Relaxed structures from a DFT study of these cases:
- GeCl4 adsorbed on amorphous HfO2 with 6.7 OH per nm²
- the reaction O-H* + GeCl4 → O-GeCl3* + HCl on amorphous HfO2 with 6.7 OH per nm²
- the reaction GeCl4 → GeCl3* + Cl* on amorphous HfO2 with 6.7 OH per nm²

They can include metastable forms and reference structures, such as a clean host or a free molecule. Learned potentials proposed many of the starting structures, and made any amorphous part.

A slab (Cl4GeH14Hf28O63), relaxed in r2SCAN+rVV10 with the first 49 atoms held:
110
Lattice="11.0452 0 0 -0.3012 10.8186 0 0 0 30" pbc="T T F"
H 3.936 6.808 6
O 4.146 7.474 6.655
H 0.503 1.544 7.021
H 2.618 3.776 7.006
O 1.034 0.885 7.479
O 1.971 3.436 7.627
H 6.892 8.544 7.691
O 1.544 9.102 7.87
O 9.528 8.735 8.066
Hf 3.057 7.979 8.209
H 4.377 10.627 8.22
O 2.018 6.307 8.3
O 4.565 9.685 8.312
O 6.901 8.256 8.61
Hf -0.088 9.996 8.558
O 10.165 4.413 8.75
Hf 2.333 1.742 8.914
O 4.261 1.958 8.916
Hf 1.026 4.792 8.981
H 6.879 6.044 8.958
O 9.872 0.572 9.287
O 6.962 5.309 9.578
O 7.57 2.533 9.751
Hf 8.725 8.243 9.782
O 1.72 0.124 9.932
Hf 5.617 9.168 10.042
O 1.548 3.061 10.13
Hf 8.717 4.309 10.109
O 3.958 7.954 10.117
Hf 5.618 2.347 10.356
O 9.403 6.454 10.39
O 10.53 9.066 10.431
O 5.564 0.263 10.567
Hf 8.797 1.012 10.78
O 7.66 9.826 10.836
O 0.983 5.385 10.872
O 5.046 4.194 10.951
O 6.887 7.56 10.973
O 9.74 2.813 11.216
Hf 6.206 5.764 11.69
O 1.466 8.172 11.661
Hf 0.732 10.249 11.7
Hf -0.152 6.857 11.828
Hf 0.517 3.438 11.92
O 7.726 4.499 11.956
O 4.279 2.08 12.061
O 6.846 1.814 12.203
Hf 3.387 7.977 12.179
O 5.192 9.052 12.168
O 9.972 0.18 12.246
O 1.002 1.489 12.343
O 4.177 6.124 12.341
Hf 5.162 0.297 12.64
O 10.299 5.046 12.594
O 2.792 10.193 12.56
Hf 4.034 3.965 12.805
O 9.411 8.105 12.848
Hf 7.4 8.692 12.754
O 2.074 3.987 13.154
O 6.769 6.875 13.438
O 6.717 10.458 13.497
Hf 7.478 3.14 13.578
O 5.799 4.321 13.599
O 0.443 9.908 13.736
O 0.401 6.864 13.934
Hf 10.778 1.073 13.976
O -0.061 3.157 14.193
O 3.009 8.12 14.248
O 8.849 1.756 14.283
O 4.477 0.089 14.546
Hf 10.278 5.142 14.582
O 8.296 4.752 14.723
H 5.711 5.046 14.826
Hf 10.166 8.626 14.835
Hf 2.253 10.095 14.758
O 3.876 2.828 14.909
O 7.88 8.71 14.912
O 6.522 1.891 15.006
O 1.543 1.237 15.078
Hf 1.881 3.326 15.113
O 3.244 5.276 15.085
Hf 7.882 0.165 15.163
Hf 7.513 6.615 15.305
O 9.588 10.545 15.33
Hf 1.914 6.823 15.389
O 9.522 6.809 15.647
O 0.802 5.01 15.81
O 5.823 5.51 15.751
O 1.009 8.658 15.864
Hf 4.856 1.458 15.988
O 3.094 10.816 16.701
O 6.523 0.127 16.763
Hf 4.22 4.892 16.847
O 2.585 3.505 17.168
O 2.929 6.563 17.225
H 2.767 0.109 17.421
O 5.226 3.062 17.388
O 7.232 7.119 17.378
H 6.139 10.193 17.359
H 6.145 3.215 17.649
H 1.877 3.859 17.723
H 6.457 6.627 17.809
Cl 9.273 9.002 17.921
Cl 8.474 4.615 18.018
H 2.953 7.056 18.048
O 5.165 5.809 18.405
Ge 8.78 6.866 18.438
Cl -0.116 6.457 18.759
H 5.598 5.335 19.12
Cl 7.91 7.026 20.394

A slab (Cl4GeH14Hf28O63), relaxed in r2SCAN+rVV10 with the first 49 atoms held:
110
Lattice="11.0452 0 0 -0.3012 10.8186 0 0 0 30" pbc="T T F"
H 3.936 6.808 6
O 4.146 7.474 6.655
H 0.503 1.544 7.021
H 2.618 3.776 7.006
O 1.034 0.885 7.479
O 1.971 3.436 7.627
H 6.892 8.544 7.691
O 1.544 9.102 7.87
O 9.528 8.735 8.066
Hf 3.057 7.979 8.209
H 4.377 10.627 8.22
O 2.018 6.307 8.3
O 4.565 9.685 8.312
O 6.901 8.256 8.61
Hf -0.088 9.996 8.558
O 10.165 4.413 8.75
Hf 2.333 1.742 8.914
O 4.261 1.958 8.916
Hf 1.026 4.792 8.981
H 6.879 6.044 8.958
O 9.872 0.572 9.287
O 6.962 5.309 9.578
O 7.57 2.533 9.751
Hf 8.725 8.243 9.782
O 1.72 0.124 9.932
Hf 5.617 9.168 10.042
O 1.548 3.061 10.13
Hf 8.717 4.309 10.109
O 3.958 7.954 10.117
Hf 5.618 2.347 10.356
O 9.403 6.454 10.39
O 10.53 9.066 10.431
O 5.564 0.263 10.567
Hf 8.797 1.012 10.78
O 7.66 9.826 10.836
O 0.983 5.385 10.872
O 5.046 4.194 10.951
O 6.887 7.56 10.973
O 9.74 2.813 11.216
Hf 6.206 5.764 11.69
O 1.466 8.172 11.661
Hf 0.732 10.249 11.7
Hf -0.152 6.857 11.828
Hf 0.517 3.438 11.92
O 7.726 4.499 11.956
O 4.279 2.08 12.061
O 6.846 1.814 12.203
Hf 3.387 7.977 12.179
O 5.192 9.052 12.168
O 9.963 0.185 12.262
O 0.999 1.496 12.36
O 4.18 6.142 12.36
O 10.286 5.047 12.605
O 2.784 10.19 12.573
Hf 5.142 0.31 12.655
Hf 7.383 8.707 12.747
Hf 4.037 3.944 12.803
O 9.405 8.113 12.822
O 2.059 4.104 13.158
O 6.793 6.875 13.433
O 6.699 10.469 13.499
Hf 7.422 3.165 13.595
O 5.787 4.382 13.615
O 0.433 9.91 13.735
O 0.41 6.856 13.931
Hf 10.754 1.066 13.998
O -0.047 3.151 14.194
O 8.826 1.777 14.318
O 3.005 8.095 14.253
O 4.456 0.107 14.562
O 3.829 2.749 14.579
Hf 10.288 5.147 14.594
O 8.297 4.739 14.825
Hf 10.152 8.62 14.767
Hf 2.251 10.099 14.765
O 7.867 8.713 14.903
O 6.461 1.932 14.996
O 1.526 1.205 15.081
Hf 1.905 3.315 15.074
H 5.549 5.231 15.062
Hf 7.813 0.214 15.167
Hf 7.504 6.636 15.293
O 3.242 5.159 15.371
Hf 1.938 6.825 15.406
O 9.543 10.523 15.373
O 9.521 6.839 15.628
O 0.804 4.986 15.841
O 5.758 5.694 15.924
O 0.97 8.625 15.869
Hf 4.702 1.594 15.964
O 6.419 0.188 16.742
O 3.088 10.796 16.701
O 2.991 2.947 16.923
H 6.363 3.426 17.113
O 5.42 3.25 17.193
Hf 4.138 4.972 17.166
O 3.003 6.843 17.206
H 5.883 10.221 17.247
O 7.213 7.279 17.344
H 2.747 0.091 17.408
H 2.604 2.848 17.806
H 6.482 6.775 17.881
H 2.869 7.346 18.016
H 7.886 7.596 17.953
O 5.42 6.014 18.53
Cl 2.853 4.548 19.281
Ge 5.238 6.564 20.154
Cl 3.545 7.854 20.389
Cl 6.94 7.849 20.5
Cl 5.33 5.101 21.67

A slab (Cl4GeH14Hf28O63), relaxed in r2SCAN+rVV10 with the first 49 atoms held:
110
Lattice="11.0452 0 0 -0.3012 10.8186 0 0 0 30" pbc="T T F"
H 3.936 6.808 6
O 4.146 7.474 6.655
H 0.503 1.544 7.021
H 2.618 3.776 7.006
O 1.034 0.885 7.479
O 1.971 3.436 7.627
H 6.892 8.544 7.691
O 1.544 9.102 7.87
O 9.528 8.735 8.066
Hf 3.057 7.979 8.209
H 4.377 10.627 8.22
O 2.018 6.307 8.3
O 4.565 9.685 8.312
O 6.901 8.256 8.61
Hf -0.088 9.996 8.558
O 10.165 4.413 8.75
Hf 2.333 1.742 8.914
O 4.261 1.958 8.916
Hf 1.026 4.792 8.981
H 6.879 6.044 8.958
O 9.872 0.572 9.287
O 6.962 5.309 9.578
O 7.57 2.533 9.751
Hf 8.725 8.243 9.782
O 1.72 0.124 9.932
Hf 5.617 9.168 10.042
O 1.548 3.061 10.13
Hf 8.717 4.309 10.109
O 3.958 7.954 10.117
Hf 5.618 2.347 10.356
O 9.403 6.454 10.39
O 10.53 9.066 10.431
O 5.564 0.263 10.567
Hf 8.797 1.012 10.78
O 7.66 9.826 10.836
O 0.983 5.385 10.872
O 5.046 4.194 10.951
O 6.887 7.56 10.973
O 9.74 2.813 11.216
Hf 6.206 5.764 11.69
O 1.466 8.172 11.661
Hf 0.732 10.249 11.7
Hf -0.152 6.857 11.828
Hf 0.517 3.438 11.92
O 7.726 4.499 11.956
O 4.279 2.08 12.061
O 6.846 1.814 12.203
Hf 3.387 7.977 12.179
O 5.192 9.052 12.168
O 9.953 0.175 12.262
O 0.982 1.478 12.336
O 4.179 6.12 12.331
Hf 5.171 0.304 12.645
O 10.29 5.039 12.58
O 2.795 10.185 12.556
Hf 4.022 3.997 12.764
O 9.404 8.121 12.812
Hf 7.387 8.678 12.768
O 2.083 3.889 13.157
O 6.797 6.847 13.482
O 6.706 10.446 13.505
Hf 7.472 3.127 13.596
O 5.774 4.275 13.587
O 0.447 9.914 13.729
O 0.413 6.859 13.893
Hf 10.775 1.066 13.982
O -0.08 3.151 14.199
O 3.018 8.123 14.246
O 8.846 1.737 14.294
O 4.443 0.145 14.54
Hf 10.24 5.144 14.562
O 8.275 4.719 14.757
H 5.725 4.987 14.814
Hf 10.159 8.621 14.77
Hf 2.253 10.099 14.756
O 7.884 8.723 14.929
O 6.504 1.872 14.995
O 3.193 5.237 14.996
O 1.555 1.235 15.066
Hf 1.848 3.328 15.147
Hf 7.891 0.148 15.17
O 3.886 2.897 15.225
Hf 7.486 6.611 15.392
Hf 1.91 6.817 15.362
O 9.599 10.524 15.374
O 9.502 6.836 15.529
O 5.807 5.432 15.745
O 0.754 5.034 15.804
O 0.987 8.638 15.851
Hf 4.906 1.388 16.069
O 3.109 10.745 16.704
O 6.582 0.133 16.792
Hf 4.17 4.733 16.751
O 2.403 3.574 17.223
O 2.921 6.474 17.166
O 6.642 7.461 17.268
O 5.147 2.944 17.524
H 6.289 10.31 17.528
H 2.522 10.793 17.465
H 5.91 6.823 17.612
H 1.72 4.077 17.684
Cl 8.385 5.351 17.893
H 3.094 6.943 17.987
H 5.932 3.039 18.071
O 5.024 5.728 18.344
Cl 9.627 8.425 18.313
Ge 7.732 7.515 18.749
H 5.64 5.303 18.949
Cl 6.692 9.392 19.442
Cl 7.462 6.567 20.67

A slab (Cl4GeH14Hf28O63), relaxed in r2SCAN+rVV10 with the first 49 atoms held:
110
Lattice="11.0452 0 0 -0.3012 10.8186 0 0 0 30" pbc="T T F"
H 3.936 6.808 6
O 4.146 7.474 6.655
H 0.503 1.544 7.021
H 2.618 3.776 7.006
O 1.034 0.885 7.479
O 1.971 3.436 7.627
H 6.892 8.544 7.691
O 1.544 9.102 7.87
O 9.528 8.735 8.066
Hf 3.057 7.979 8.209
H 4.377 10.627 8.22
O 2.018 6.307 8.3
O 4.565 9.685 8.312
O 6.901 8.256 8.61
Hf -0.088 9.996 8.558
O 10.165 4.413 8.75
Hf 2.333 1.742 8.914
O 4.261 1.958 8.916
Hf 1.026 4.792 8.981
H 6.879 6.044 8.958
O 9.872 0.572 9.287
O 6.962 5.309 9.578
O 7.57 2.533 9.751
Hf 8.725 8.243 9.782
O 1.72 0.124 9.932
Hf 5.617 9.168 10.042
O 1.548 3.061 10.13
Hf 8.717 4.309 10.109
O 3.958 7.954 10.117
Hf 5.618 2.347 10.356
O 9.403 6.454 10.39
O 10.53 9.066 10.431
O 5.564 0.263 10.567
Hf 8.797 1.012 10.78
O 7.66 9.826 10.836
O 0.983 5.385 10.872
O 5.046 4.194 10.951
O 6.887 7.56 10.973
O 9.74 2.813 11.216
Hf 6.206 5.764 11.69
O 1.466 8.172 11.661
Hf 0.732 10.249 11.7
Hf -0.152 6.857 11.828
Hf 0.517 3.438 11.92
O 7.726 4.499 11.956
O 4.279 2.08 12.061
O 6.846 1.814 12.203
Hf 3.387 7.977 12.179
O 5.192 9.052 12.168
O 9.954 0.172 12.261
O 0.98 1.478 12.335
O 4.177 6.119 12.328
Hf 5.164 0.306 12.644
O 10.29 5.039 12.581
O 2.799 10.183 12.555
Hf 4.016 4.002 12.756
O 9.397 8.118 12.803
Hf 7.378 8.679 12.77
O 2.08 3.875 13.16
O 6.784 6.844 13.487
O 6.693 10.447 13.516
Hf 7.482 3.122 13.6
O 5.774 4.246 13.571
O 0.45 9.915 13.728
O 0.405 6.869 13.892
Hf 10.779 1.063 13.982
O -0.085 3.151 14.209
O 3.026 8.126 14.248
O 8.849 1.724 14.285
O 4.431 0.186 14.537
Hf 10.232 5.152 14.562
O 8.282 4.705 14.78
H 5.784 4.85 14.827
Hf 10.155 8.611 14.755
Hf 2.253 10.104 14.761
O 7.886 8.735 14.914
O 6.517 1.871 15.028
O 3.204 5.232 14.969
O 1.56 1.237 15.063
Hf 7.9 0.145 15.173
Hf 1.842 3.324 15.152
O 3.886 2.904 15.262
Hf 7.445 6.631 15.415
Hf 1.915 6.824 15.364
O 9.606 10.518 15.377
O 9.482 6.842 15.537
O 0.756 5.047 15.799
O 5.862 5.281 15.763
O 0.987 8.63 15.847
Hf 4.911 1.39 16.095
Hf 4.171 4.741 16.708
H 5.823 8.541 16.692
O 3.131 10.719 16.689
O 6.584 0.086 16.807
O 6.093 7.621 16.816
O 2.4 3.6 17.22
O 2.952 6.468 17.151
H 2.682 10.574 17.528
O 5.113 2.943 17.56
H 6.461 10.395 17.621
H 1.728 4.12 17.677
H 3.206 7.07 17.873
Cl 8.017 5.869 17.951
H 5.925 3.082 18.058
O 5.118 5.671 18.416
Ge 6.232 7.246 18.696
Cl 7.643 9.029 18.896
Cl 4.384 8.525 19.05
H 5.19 5.209 19.262
Cl 6.481 6.579 20.794

A slab (Cl4GeH14Hf28O63), relaxed in r2SCAN+rVV10 with the first 49 atoms held:
110
Lattice="11.0452 0 0 -0.3012 10.8186 0 0 0 30" pbc="T T F"
H 3.936 6.808 6
O 4.146 7.474 6.655
H 0.503 1.544 7.021
H 2.618 3.776 7.006
O 1.034 0.885 7.479
O 1.971 3.436 7.627
H 6.892 8.544 7.691
O 1.544 9.102 7.87
O 9.528 8.735 8.066
Hf 3.057 7.979 8.209
H 4.377 10.627 8.22
O 2.018 6.307 8.3
O 4.565 9.685 8.312
O 6.901 8.256 8.61
Hf -0.088 9.996 8.558
O 10.165 4.413 8.75
Hf 2.333 1.742 8.914
O 4.261 1.958 8.916
Hf 1.026 4.792 8.981
H 6.879 6.044 8.958
O 9.872 0.572 9.287
O 6.962 5.309 9.578
O 7.57 2.533 9.751
Hf 8.725 8.243 9.782
O 1.72 0.124 9.932
Hf 5.617 9.168 10.042
O 1.548 3.061 10.13
Hf 8.717 4.309 10.109
O 3.958 7.954 10.117
Hf 5.618 2.347 10.356
O 9.403 6.454 10.39
O 10.53 9.066 10.431
O 5.564 0.263 10.567
Hf 8.797 1.012 10.78
O 7.66 9.826 10.836
O 0.983 5.385 10.872
O 5.046 4.194 10.951
O 6.887 7.56 10.973
O 9.74 2.813 11.216
Hf 6.206 5.764 11.69
O 1.466 8.172 11.661
Hf 0.732 10.249 11.7
Hf -0.152 6.857 11.828
Hf 0.517 3.438 11.92
O 7.726 4.499 11.956
O 4.279 2.08 12.061
O 6.846 1.814 12.203
Hf 3.387 7.977 12.179
O 5.192 9.052 12.168
O 9.968 0.16 12.252
O 0.985 1.48 12.339
O 4.174 6.113 12.328
O 2.798 10.172 12.545
Hf 5.159 0.301 12.633
O 10.299 5.037 12.597
Hf 4.023 4.005 12.763
O 9.405 8.09 12.795
Hf 7.383 8.699 12.751
O 2.087 3.868 13.166
O 6.736 6.885 13.47
O 6.687 10.457 13.505
Hf 7.48 3.125 13.607
O 5.769 4.239 13.607
O 0.451 9.901 13.727
O 0.393 6.87 13.92
Hf 10.791 1.064 13.983
O 8.855 1.714 14.222
O -0.074 3.153 14.239
O 3.019 8.11 14.242
O 4.41 0.186 14.516
Hf 10.229 5.149 14.584
O 8.284 4.691 14.811
Hf 10.16 8.592 14.755
O 7.946 8.763 14.847
Hf 2.249 10.085 14.753
H 5.794 4.867 14.918
O 3.203 5.199 15.016
O 1.574 1.225 15.07
O 6.566 1.868 15.105
Hf 7.919 0.138 15.158
Hf 1.863 3.326 15.17
O 3.899 2.862 15.323
Hf 7.426 6.687 15.378
Hf 1.933 6.801 15.377
O 9.641 10.525 15.387
O 9.464 6.834 15.624
O 0.749 5.05 15.825
O 5.882 5.308 15.837
O 0.991 8.618 15.864
Hf 4.929 1.316 16.091
O 3.135 10.637 16.697
O 6.193 10.656 16.676
Hf 4.193 4.668 16.802
H 6.091 9.724 16.947
O 6.666 7.611 16.985
O 2.972 6.46 17.166
O 2.356 3.595 17.255
Cl 8.809 2.021 17.489
H 2.564 10.591 17.467
O 5.059 2.799 17.616
H 1.683 4.165 17.647
H 6.076 7.098 17.559
H 3.179 6.917 17.985
H 5.556 2.818 18.435
Cl 8.878 9.479 18.406
O 4.925 5.534 18.486
Cl 0.818 0.937 18.588
Ge 9.785 0.636 18.803
H 5.628 5.181 19.033
Cl 9.212 1.156 20.777

A slab (Cl4GeH14Hf28O63), relaxed in r2SCAN+rVV10 with the first 49 atoms held:
110
Lattice="11.0452 0 0 -0.3012 10.8186 0 0 0 30" pbc="T T F"
H 3.936 6.808 6
O 4.146 7.474 6.655
H 0.503 1.544 7.021
H 2.618 3.776 7.006
O 1.034 0.885 7.479
O 1.971 3.436 7.627
H 6.892 8.544 7.691
O 1.544 9.102 7.87
O 9.528 8.735 8.066
Hf 3.057 7.979 8.209
H 4.377 10.627 8.22
O 2.018 6.307 8.3
O 4.565 9.685 8.312
O 6.901 8.256 8.61
Hf -0.088 9.996 8.558
O 10.165 4.413 8.75
Hf 2.333 1.742 8.914
O 4.261 1.958 8.916
Hf 1.026 4.792 8.981
H 6.879 6.044 8.958
O 9.872 0.572 9.287
O 6.962 5.309 9.578
O 7.57 2.533 9.751
Hf 8.725 8.243 9.782
O 1.72 0.124 9.932
Hf 5.617 9.168 10.042
O 1.548 3.061 10.13
Hf 8.717 4.309 10.109
O 3.958 7.954 10.117
Hf 5.618 2.347 10.356
O 9.403 6.454 10.39
O 10.53 9.066 10.431
O 5.564 0.263 10.567
Hf 8.797 1.012 10.78
O 7.66 9.826 10.836
O 0.983 5.385 10.872
O 5.046 4.194 10.951
O 6.887 7.56 10.973
O 9.74 2.813 11.216
Hf 6.206 5.764 11.69
O 1.466 8.172 11.661
Hf 0.732 10.249 11.7
Hf -0.152 6.857 11.828
Hf 0.517 3.438 11.92
O 7.726 4.499 11.956
O 4.279 2.08 12.061
O 6.846 1.814 12.203
Hf 3.387 7.977 12.179
O 5.192 9.052 12.168
O 9.965 0.16 12.255
O 0.984 1.478 12.336
O 4.173 6.113 12.329
Hf 5.153 0.3 12.635
O 10.296 5.038 12.594
O 2.799 10.177 12.551
Hf 7.383 8.698 12.746
Hf 4.024 4.005 12.764
O 9.407 8.093 12.79
O 2.089 3.869 13.164
O 6.736 6.884 13.469
O 6.688 10.459 13.491
Hf 7.479 3.127 13.608
O 5.769 4.241 13.611
O 0.453 9.905 13.728
O 0.392 6.868 13.917
Hf 10.792 1.062 13.981
O 8.86 1.72 14.239
O -0.072 3.154 14.223
O 3.017 8.109 14.243
O 4.432 0.157 14.534
Hf 10.224 5.151 14.58
O 8.278 4.701 14.8
Hf 10.158 8.597 14.75
O 7.942 8.765 14.836
Hf 2.25 10.086 14.762
H 5.789 4.871 14.926
O 3.196 5.197 15.021
Hf 7.913 0.132 15.143
O 1.57 1.226 15.071
O 6.568 1.867 15.096
Hf 1.859 3.328 15.169
O 3.898 2.857 15.315
Hf 7.419 6.692 15.377
Hf 1.928 6.801 15.377
O 9.63 10.524 15.39
O 9.46 6.841 15.609
O 0.74 5.048 15.828
O 5.874 5.316 15.844
O 0.992 8.621 15.86
Hf 4.934 1.328 16.093
O 3.116 10.682 16.711
O 6.246 10.701 16.712
Hf 4.187 4.671 16.811
O 6.636 7.657 16.956
H 6.152 9.772 16.999
Cl 9.552 2.453 17.249
O 2.956 6.459 17.171
O 2.354 3.581 17.255
H 6.038 7.156 17.531
H 2.513 10.739 17.457
O 5.074 2.814 17.61
H 1.685 4.142 17.664
H 3.157 6.916 17.99
H 5.577 2.828 18.427
O 4.897 5.536 18.498
Cl 8.412 5.521 18.463
Ge 9.111 3.595 18.974
H 5.617 5.187 19.027
Cl 7.584 2.602 20.08
Cl 10.86 3.755 20.151

A slab (Cl3GeH13Hf28O63), relaxed in r2SCAN+rVV10 with the first 49 atoms held:
108
Lattice="11.0452 0 0 -0.3012 10.8186 0 0 0 30" pbc="T T F"
H 3.936 6.808 6
O 4.146 7.474 6.655
H 0.503 1.544 7.021
H 2.618 3.776 7.006
O 1.034 0.885 7.479
O 1.971 3.436 7.627
H 6.892 8.544 7.691
O 1.544 9.102 7.87
O 9.528 8.735 8.066
Hf 3.057 7.979 8.209
H 4.377 10.627 8.22
O 2.018 6.307 8.3
O 4.565 9.685 8.312
O 6.901 8.256 8.61
Hf -0.088 9.996 8.558
O 10.165 4.413 8.75
Hf 2.333 1.742 8.914
O 4.261 1.958 8.916
Hf 1.026 4.792 8.981
H 6.879 6.044 8.958
O 9.872 0.572 9.287
O 6.962 5.309 9.578
O 7.57 2.533 9.751
Hf 8.725 8.243 9.782
O 1.72 0.124 9.932
Hf 5.617 9.168 10.042
O 1.548 3.061 10.13
Hf 8.717 4.309 10.109
O 3.958 7.954 10.117
Hf 5.618 2.347 10.356
O 9.403 6.454 10.39
O 10.53 9.066 10.431
O 5.564 0.263 10.567
Hf 8.797 1.012 10.78
O 7.66 9.826 10.836
O 0.983 5.385 10.872
O 5.046 4.194 10.951
O 6.887 7.56 10.973
O 9.74 2.813 11.216
Hf 6.206 5.764 11.69
O 1.466 8.172 11.661
Hf 0.732 10.249 11.7
Hf -0.152 6.857 11.828
Hf 0.517 3.438 11.92
O 7.726 4.499 11.956
O 4.279 2.08 12.061
O 6.846 1.814 12.203
Hf 3.387 7.977 12.179
O 5.192 9.052 12.168
O 9.955 0.16 12.263
O 0.975 1.473 12.335
O 4.174 6.115 12.327
Hf 5.16 0.303 12.637
O 10.299 5.036 12.59
O 2.803 10.173 12.555
Hf 4.014 4.006 12.75
O 9.413 8.102 12.788
Hf 7.382 8.681 12.76
O 2.086 3.832 13.16
O 6.777 6.864 13.487
O 6.68 10.447 13.51
Hf 7.472 3.128 13.618
O 5.754 4.247 13.613
O 0.459 9.91 13.73
O 0.409 6.866 13.898
Hf 10.779 1.06 13.984
O -0.086 3.149 14.226
O 3.033 8.112 14.247
O 8.848 1.719 14.257
O 4.407 0.237 14.523
Hf 10.224 5.151 14.573
Hf 10.162 8.608 14.74
O 8.276 4.708 14.769
H 5.731 4.987 14.827
O 7.946 8.755 14.85
Hf 2.26 10.1 14.758
O 3.183 5.177 14.956
O 1.565 1.227 15.07
O 6.559 1.869 15.098
Hf 7.91 0.129 15.155
Hf 1.834 3.313 15.161
O 3.884 2.881 15.349
Hf 7.467 6.678 15.437
Hf 1.919 6.816 15.362
O 9.627 10.522 15.389
O 9.502 6.849 15.58
O 0.753 5.051 15.806
O 5.784 5.441 15.76
O 1.006 8.617 15.853
Hf 4.946 1.333 16.127
Hf 4.164 4.657 16.674
O 3.153 10.662 16.694
O 6.241 10.743 16.734
O 6.675 7.746 17.005
H 6.106 9.848 17.096
O 2.353 3.627 17.249
O 2.998 6.432 17.15
H 2.713 10.482 17.529
O 5.136 2.914 17.554
H 1.675 4.187 17.644
H 3.313 7.124 17.761
Cl 7.955 5.294 17.885
H 5.849 3.1 18.173
Ge 6.368 6.926 18.498
O 5.136 5.523 18.554
Cl 4.574 8.339 19.038
H 4.449 5.834 19.162
Cl 7.366 7.343 20.343

A slab (H14Hf28O63), relaxed in r2SCAN+rVV10 with the first 49 atoms held:
105
Lattice="11.0452 0 0 -0.3012 10.8186 0 0 0 30" pbc="T T F"
H 3.936 6.808 6
O 4.146 7.474 6.655
H 0.503 1.544 7.021
H 2.618 3.776 7.006
O 1.034 0.885 7.479
O 1.971 3.436 7.627
H 6.892 8.544 7.691
O 1.544 9.102 7.87
O 9.528 8.735 8.066
Hf 3.057 7.979 8.209
H 4.377 10.627 8.22
O 2.018 6.307 8.3
O 4.565 9.685 8.312
O 6.901 8.256 8.61
Hf -0.088 9.996 8.558
O 10.165 4.413 8.75
Hf 2.333 1.742 8.914
O 4.261 1.958 8.916
Hf 1.026 4.792 8.981
H 6.879 6.044 8.958
O 9.872 0.572 9.287
O 6.962 5.309 9.578
O 7.57 2.533 9.751
Hf 8.725 8.243 9.782
O 1.72 0.124 9.932
Hf 5.617 9.168 10.042
O 1.548 3.061 10.13
Hf 8.717 4.309 10.109
O 3.958 7.954 10.117
Hf 5.618 2.347 10.356
O 9.403 6.454 10.39
O 10.53 9.066 10.431
O 5.564 0.263 10.567
Hf 8.797 1.012 10.78
O 7.66 9.826 10.836
O 0.983 5.385 10.872
O 5.046 4.194 10.951
O 6.887 7.56 10.973
O 9.74 2.813 11.216
Hf 6.206 5.764 11.69
O 1.466 8.172 11.661
Hf 0.732 10.249 11.7
Hf -0.152 6.857 11.828
Hf 0.517 3.438 11.92
O 7.726 4.499 11.956
O 4.279 2.08 12.061
O 6.846 1.814 12.203
Hf 3.387 7.977 12.179
O 5.192 9.052 12.168
O 9.97 0.178 12.26
O 1 1.492 12.354
O 4.181 6.127 12.351
Hf 5.158 0.301 12.633
O 10.287 5.045 12.602
O 2.786 10.191 12.56
Hf 7.382 8.687 12.749
Hf 4.044 3.954 12.822
O 9.412 8.106 12.802
O 2.071 4.014 13.139
O 6.762 6.889 13.471
O 6.708 10.465 13.477
Hf 7.482 3.157 13.586
O 5.81 4.327 13.62
O 0.446 9.917 13.731
O 0.401 6.868 13.921
Hf 10.78 1.069 13.993
O -0.055 3.159 14.2
O 3.003 8.114 14.245
O 8.854 1.751 14.284
O 4.481 0.058 14.541
Hf 10.255 5.152 14.59
Hf 10.157 8.621 14.749
O 3.861 2.779 14.784
O 8.307 4.707 14.843
Hf 2.251 10.089 14.758
O 7.926 8.762 14.864
O 6.526 1.898 15.02
H 5.751 4.973 14.954
Hf 7.877 0.162 15.137
O 1.543 1.232 15.089
Hf 1.878 3.338 15.088
O 3.207 5.222 15.13
Hf 7.488 6.689 15.393
Hf 1.917 6.822 15.377
O 9.6 10.533 15.392
O 9.514 6.851 15.622
O 0.774 5.011 15.842
Hf 4.819 1.471 15.946
O 5.855 5.434 15.87
O 0.984 8.647 15.86
O 6.484 0.048 16.708
O 3.091 10.808 16.697
Hf 4.202 4.894 16.918
O 2.699 3.339 17.102
H 5.952 10.005 17.078
O 2.992 6.671 17.166
O 6.966 7.414 17.18
O 5.307 3.057 17.328
H 6.259 3.214 17.318
H 2.74 0.142 17.388
H 7.564 7.966 17.688
H 2.128 3.433 17.869
H 3.038 7.084 18.031
O 4.397 5.395 18.834
H 4.979 4.899 19.413
